We ran r²SCAN on the C_{i}^0 defect in Ag2Cu3Al2 [R3m, No. 160] (28-atom simulation cell) and found that its density of states within about 0.4 eV of the Fermi level is 0.291 states/eV per atom.

We ran HSE on the Zn_{Co} defect in CsCo2Se2 [I4/mmm, No. 139] (x_Zn = 10%) and found that its density of states within about 0.4 eV of the Fermi level is 0.005 states/eV per atom, its net spin moment of the cell is 22 μB and its largest spin moment on one atom is 2.492 μB.

We ran GGA-PBEsol on Ti2NbCo6Pt3 [Pm, No. 6] and found that its density of states within about 0.4 eV of the Fermi level is 0.915 states/eV per atom.

When a neutral Pd interstitial in BaPt4Pd8 [C2/m] (26-atom cell) is calculated with GGA-PBEsol, the density of states within about 0.4 eV of the Fermi level is 1.081 states/eV per atom.